compound	symmetry	case	theory	remark	result	observed
tungsten mononitride	I4/mmm, No. 139	+2.4% (001) biaxial strain	LAK	-	D(E) averaged from about 0.2 eV below to about 0.2 eV above E_F 0.516 states/eV per atom	-
tin carbide	P6₃/mmc, No. 194	-	rVV10	-	D(E) averaged from about 0.2 eV below to about 0.2 eV above E_F 0.015 states/eV per atom	-
PtNi2Al3	Fmm2	+2.4% uniaxial strain along [100], other dimensions held	DFT (r2SCAN)	-	D(E) averaged from about 0.2 eV below to about 0.2 eV above E_F 0.375 states/eV per atom; ΔE vs. the undeformed cell 6.002 meV/atom; applied uniaxial stress (σ > 0 for tension) 5.895 GPa	-
Nb₂S₃Se	-	2D slab, biaxial strain ε_∥ = +4.8%	DFT (r2SCAN)	-	D(E) averaged from about 0.2 eV below to about 0.2 eV above E_F 0.761 states/eV per atom; ΔE vs. the undeformed cell 62.86 meV/atom; average in-plane stress σ_2D (+ tensile, − compressive) 5.799 N/m	-
CSi₇	Pm, No. 6	-1.5% [100] uniaxial strain	DFT (PBE)	-	D(E) averaged from about 0.2 eV below to about 0.2 eV above E_F 0.079 states/eV per atom; ΔE vs. the undeformed cell 3.052 meV/atom; applied uniaxial stress (σ > 0 for tension) -3.611 GPa	-
Au2ClBr	P4/mmm	-	r²SCAN+D3(BJ)	doubtful	D(E) averaged from about 0.2 eV below to about 0.2 eV above E_F 0.147 states/eV per atom	-
CuZr	Pm-3m, No. 221	+2% (111) biaxial strain	DFT (PBEsol)	doubtful: the average over energy may be far from the value at the Fermi level itself, and can even change the other way	D(E) averaged from about 0.2 eV below to about 0.2 eV above E_F 1.399 states/eV per atom	-
HfN₄Nb₂Ta	P2/m, No. 10	7.5 GPa	DFT (PBE)	-	D(E) averaged from about 0.2 eV below to about 0.2 eV above E_F 0.393 states/eV per atom	-
O₆RuSnSr₂	C2/m, No. 12	-	DFT (PBE)	-	D(E) averaged from about 0.2 eV below to about 0.2 eV above E_F 0.508 states/eV per atom; spin polarization near E_F -99.88 %; maximum local spin moment 1.394 μB	-
Al₂Ti	Cmmm, No. 65	(001) biaxial strain, ε_∥ = +1.5%, ε_⊥ = 0	DFT (LDA)	-	D(E) averaged from about 0.2 eV below to about 0.2 eV above E_F 0.450 states/eV per atom; ΔE vs. the undeformed cell 5.413 meV/atom; mean in-plane stress (negative in compression) 4.053 GPa	-
ClHOSn	Pmm2, No. 25	lattice fixed to that of TiOHCl	BLYP	-	D(E) averaged from about 0.2 eV below to about 0.2 eV above E_F 0.040 states/eV per atom	-
Cu₆PtRh	P-6m2, No. 187	-2% (10-10) biaxial strain	DFT (PBE)	-	D(E) averaged from about 0.2 eV below to about 0.2 eV above E_F 0.550 states/eV per atom; ΔE vs. the undeformed cell 6.094 meV/atom; mean in-plane stress (negative in compression) -4.059 GPa	-
N₄NbZr₃	Cmmm, No. 65	applied [001]–[010] shear of +1.12%	DFT (PBEsol)	-	D(E) averaged from about 0.2 eV below to about 0.2 eV above E_F 0.375 states/eV per atom; ΔE vs. the undeformed cell 0.548 meV/atom; shearing stress 1.375 GPa	-
Ag₂BiPSr	I4mm, No. 107	-	DFT (r2SCAN)	-	D(E) averaged from about 0.2 eV below to about 0.2 eV above E_F 0.463 states/eV per atom	-
molybdenum monoarsenide	I4₁md, No. 109	-	DFT (PBE)	-	D(E) averaged from about 0.2 eV below to about 0.2 eV above E_F 0.703 states/eV per atom; average band velocity magnitude at E_F 3.423 10⁵ m/s	-
Al₂C₃Zr₅	R-3m, No. 166	-0.8% (11-20) biaxial strain	AM05	-	D(E) averaged from about 0.2 eV below to about 0.2 eV above E_F 0.308 states/eV per atom	-
Fe₂Mn₂N	Cmmm, No. 65	-0.75% [001] uniaxial strain	DFT (LDA)	-	D(E) averaged from about 0.2 eV below to about 0.2 eV above E_F 1.053 states/eV per atom; spin polarization near E_F -1.11 %; maximum local spin moment 2.203 μB	-
MoS₄V	-	2D slab	DFT (r2SCAN)	-	D(E) averaged from about 0.2 eV below to about 0.2 eV above E_F 0.449 states/eV per atom	-
body-centered cubic gold	-	-	RPBE	-	D(E) averaged from about 0.2 eV below to about 0.2 eV above E_F 0.296 states/eV per atom; average band velocity magnitude at E_F 13.62 10⁵ m/s	-
CoNi₂Si₆	Immm, No. 71	-1% (001) biaxial strain	DFT (r2SCAN)	-	D(E) averaged from about 0.2 eV below to about 0.2 eV above E_F 0.118 states/eV per atom	-
hcp potassium	P6₃/mmc, No. 194	-	DFT (PBE)	-	D(E) averaged from about 0.2 eV below to about 0.2 eV above E_F 0.737 states/eV per atom; modulus of rigidity (Hill average) 1.29 GPa; Hill Young's modulus E_H 3.45 GPa; C11 5.74 GPa; C12 3.57 GPa; C13 1.68 GPa	K (bcc, Im-3m): Young's modulus = 3.6 GPa; K (phase not stated): shear modulus = 1.3 GPa (90 K, low reliability)
In4PSb3	P3m1	-	DFT (PBE)	-	D(E) averaged from about 0.2 eV below to about 0.2 eV above E_F 0.050 states/eV per atom	-
ClHOTi	Pmm2, No. 25	-1.6% (001) biaxial strain	DFT (PBEsol)	-	D(E) averaged from about 0.2 eV below to about 0.2 eV above E_F 0.404 states/eV per atom; average band velocity magnitude at E_F 2.302 10⁵ m/s; spin polarization near E_F 1.92 %; maximum local spin moment 0.679 μB; ΔE vs. the undeformed cell 3.782 meV/atom; mean in-plane stress (negative in compression) -3.212 GPa	-
zirconium disulfide	P6₃/mmc, No. 194	-	DFT (r2SCAN)	doubtful	D(E) averaged from about 0.2 eV below to about 0.2 eV above E_F 0.080 states/eV per atom	-
Sr2HfRuO6	C2/m	+4.5% biaxial strain in the (001) plane	vdW-DF-cx	-	D(E) averaged from about 0.2 eV below to about 0.2 eV above E_F 0.290 states/eV per atom; spin polarization near E_F -93.24 %; maximum local spin moment 1.379 μB	-
CSiVZr	R3m, No. 160	-	DFT (r2SCAN)	-	D(E) averaged from about 0.2 eV below to about 0.2 eV above E_F 0.483 states/eV per atom; average band velocity magnitude at E_F 3.627 10⁵ m/s; spin polarization near E_F -2.25 %; maximum local spin moment 0.629 μB	-
NbW	Cmmm, No. 65	+1.5% [010] uniaxial strain	DFT (r2SCAN)	-	D(E) averaged from about 0.2 eV below to about 0.2 eV above E_F 0.641 states/eV per atom; average band velocity magnitude at E_F 7.355 10⁵ m/s; ΔE vs. the undeformed cell 1.329 meV/atom; applied uniaxial stress (σ > 0 for tension) 1.784 GPa	-
BiO₃Ru	R3m, No. 160	-	LDA+U	-	D(E) averaged from about 0.2 eV below to about 0.2 eV above E_F 0.684 states/eV per atom; maximum local spin moment 0.014 μB	-
Ag₂InSn	P3m1, No. 156	+0.8% (0001) biaxial strain	DFT (PBEsol)	doubtful	D(E) averaged from about 0.2 eV below to about 0.2 eV above E_F 0.369 states/eV per atom; ΔE vs. the undeformed cell 0.998 meV/atom	-
Sb₂Sn₂Sr	P-3m1, No. 164	lattice fixed to that of SrZn₂Sb₂	DFT (r2SCAN)	-	D(E) averaged from about 0.2 eV below to about 0.2 eV above E_F 0.339 states/eV per atom	-
C₂HfZr	R-3m, No. 166	lattice fixed to that of HfTiC₂	MS2	-	D(E) averaged from about 0.2 eV below to about 0.2 eV above E_F 0.130 states/eV per atom	-
Ge₂NiPt	Pmn2₁, No. 31	-	LDA+SOC	-	D(E) averaged from about 0.2 eV below to about 0.2 eV above E_F 0.351 states/eV per atom	-